Computed values

| Crystal | Case | Method | Remark | O 1s XPS binding energy shift (initial-state approximation) referenced to the mean of all O sites in the defect-free film [eV] | Change in the atom's initial-state O 1s binding energy on introducing the defect [eV] |
|---|---|---|---|---|---|
| amorphous indium gallium oxide with an atomic In:Ga ratio of 2:1 | O atom (bonded to 2 In and 1 Ga; to 3 In and 1 Ga without the defect; 1.77 Å from the defect) at an O vacancy (charge +2; the missing O was bonded to 3 In and 1 Ga; nearest metals In at 2.1 Å, Ga at 2.1 Å, In at 2.4 Å, In at 2.7 Å and Ga at 3.1 Å) | DFT-r2SCAN | not checked against measurements; a learned potential made the glass; without the cell's charged background, about 0.2 eV higher per unit of positive charge; with the core hole its sign may differ | 0.20 | 0.28 |
| a-InGaZnO<sub>4</sub> obtained at a quenching rate of 3 K ps⁻¹ | O atom (bonded to 2 In, 1 Ga and 1 Zn; to 1 In, 1 Ga and 1 Zn without the defect; 3.27 Å from the defect) at interstitial H (charge +1; as a hydroxyl; nearest metals Zn at 2.4 Å, In at 2.7 Å, Zn at 2.9 Å, Ga at 3.0 Å and Zn at 3.0 Å) | DFT-r2SCAN | not checked against measurements; a learned potential made the glass; includes a lasting rearrangement of the glass; without the cell's charged background, about 0.2 eV higher per unit of positive charge; with the core hole its sign may differ | 0.43 | 0.28 |
| a-InGaZnO (In:Ga:Zn = 4:1:1) | O atom (bonded to 4 In; 2.76 Å from the defect) at an O vacancy holding two H (charge 0; as two H on metals; the missing O was bonded to 4 In; nearest metals In at 2.2 Å, In at 2.2 Å, In at 2.2 Å, In at 2.3 Å and In at 3.7 Å) | DFT-r2SCAN | not checked against measurements; a learned potential made the glass; includes a lasting rearrangement of the glass; with the core hole its sign may differ | -0.29 | 0.17 |
| a-InGaZnO (In:Ga:Zn = 1:3:6) | O atom (of a hydroxyl; neighbours Zn at 1.97 Å (which has 4 O), Zn at 2.18 Å (4 O), In at 2.20 Å (6 O); H at 0.974 Å; 0.97 Å from the defect) at interstitial H (charge -1; as a hydroxyl; nearest metals Zn at 2.5 Å, Zn at 2.6 Å, In at 2.7 Å, Ga at 3.0 Å and Zn at 3.0 Å) | DFT-r2SCAN | not checked against measurements; a learned potential made the glass; it may ionize in a larger cell; metals trap two of the electrons, and in HSE06 such forms are almost never as stable as charge +1; includes a lasting rearrangement of the glass; without the cell's charged background, about 0.2 eV higher per unit of positive charge; with the core hole its sign may differ | 0.81 | 1.02 |
| a-InGaZnO (In:Ga:Zn = 4:2:3) | O atom (of a hydroxyl; neighbours Zn at 2.00 Å (which has 4 O), In at 2.13 Å (6 O), In at 2.22 Å (6 O); H at 1.026 Å; 1.03 Å from the defect) at interstitial H (charge +1; as a hydroxyl; nearest metals Zn at 2.2 Å, Zn at 2.6 Å, In at 2.6 Å, In at 2.7 Å and In at 2.8 Å) | DFT-r2SCAN | not checked against measurements; a learned potential made the glass; without the cell's charged background, about 0.2 eV higher per unit of positive charge; with the core hole its sign may differ | 0.77 | 1.23 |
| amorphous indium gallium oxide with an atomic In:Ga ratio of 1:2 | O atom (bonded to 1 In and 2 Ga; 3.06 Å from the defect) at interstitial H (charge -1; as a hydroxyl; nearest metals Ga at 2.3 Å, Ga at 2.5 Å, In at 2.7 Å, Ga at 2.9 Å and In at 3.1 Å) | DFT-r2SCAN | not checked against measurements; a learned potential made the glass; metals trap two of the electrons, and in HSE06 such forms are almost never as stable as charge +1; without the cell's charged background, about 0.2 eV higher per unit of positive charge; with the core hole its sign may differ | 0.13 | -0.29 |
| amorphous In-Ga-Zn oxide (In:Ga:Zn = 5:1:3) | O atom (bonded to 2 In and 2 Zn; 3.50 Å from the defect) at an O vacancy (charge 0; the missing O was bonded to 2 In, 1 Ga and 1 Zn; nearest metals Ga at 1.7 Å, Zn at 1.7 Å, In at 2.5 Å, In at 3.0 Å and Ga at 3.5 Å) | DFT-r2SCAN | not checked against measurements; a learned potential made the glass; with the core hole its sign may differ | -0.11 | -0.30 |
| a-InGaZnO (In:Ga:Zn = 3:1:2) | O atom (bonded to 3 In and 1 Ga; 3.30 Å from the defect) at an O vacancy holding one H (charge +1; as H on metal; the missing O was bonded to 1 In, 1 Ga and 2 Zn; nearest metals Zn at 2.0 Å, Zn at 2.0 Å, In at 2.5 Å, Ga at 2.9 Å and Ga at 3.2 Å) | DFT-r2SCAN | not checked against measurements; a learned potential made the glass; without the cell's charged background, about 0.2 eV higher per unit of positive charge; with the core hole its sign may differ | 0.27 | -0.05 |
| amorphous indium zinc oxide with an atomic In:Zn ratio of 1:3 | O atom (bonded to 3 In and 1 Zn; to 3 In and 2 Zn without the defect; 2.98 Å from the defect) at interstitial H (charge -1; as H on metal; nearest metals Zn at 1.7 Å, Zn at 1.7 Å, Zn at 2.9 Å, In at 2.9 Å and Zn at 3.1 Å) | DFT-r2SCAN | not checked against measurements; a learned potential made the glass; usually not the lowest form at this charge; without the cell's charged background, about 0.2 eV higher per unit of positive charge; with the core hole its sign may differ | 0.08 | -0.07 |
| amorphous In2O3 | O atom (neighbours In at 2.09 Å (which has 5 O), In at 2.13 Å (6 O), In at 2.13 Å (5 O), In at 2.58 Å (6 O); 2.78 Å from the defect) at an O vacancy holding two H (charge 0; as two H on metals; the missing O was bonded to 4 In; nearest metals In at 2.0 Å, In at 2.2 Å, In at 2.3 Å, In at 2.6 Å and In at 3.7 Å) | DFT-r2SCAN | not checked against measurements; a learned potential made the glass; with the core hole its sign may differ | 0.04 | 0.26 |
| amorphous In-Ga oxide (In:Ga = 3:1) | O atom (bonded to 2 In and 1 Ga; 3.48 Å from the defect) at interstitial H (charge -1; as a hydroxyl; nearest metals Ga at 2.5 Å, Ga at 2.5 Å, In at 2.5 Å, In at 2.6 Å and In at 2.7 Å) | DFT-r2SCAN | not checked against measurements; a learned potential made the glass; metals trap two of the electrons, and in HSE06 such forms are almost never as stable as charge +1; without the cell's charged background, about 0.2 eV higher per unit of positive charge; with the core hole its sign may differ | -0.28 | 0.04 |
| amorphous In-Ga-Zn oxide (In:Ga:Zn = 1:1:4) | O atom (bonded to 1 Ga and 2 Zn; 2.91 Å from the defect) at interstitial H (charge +1; as a hydroxyl; nearest metals Ga at 2.5 Å, Zn at 2.5 Å, Zn at 2.5 Å, Zn at 2.6 Å and Zn at 2.9 Å) | DFT-r2SCAN | not checked against measurements; a learned potential made the glass; without the cell's charged background, about 0.2 eV higher per unit of positive charge; with the core hole its sign may differ | -0.32 | 0.22 |
| a-InGaZnO (In:Ga:Zn = 1:3:2) | O atom (bonded to 2 Ga and 1 Zn; 3.29 Å from the defect) at interstitial H (charge +1; as a hydroxyl; nearest metals Zn at 2.4 Å, Zn at 2.5 Å, Ga at 2.6 Å, Zn at 2.7 Å and In at 2.7 Å) | DFT-r2SCAN | not checked against measurements; a learned potential made the glass; without the cell's charged background, about 0.2 eV higher per unit of positive charge; with the core hole its sign may differ | -0.12 | 0.21 |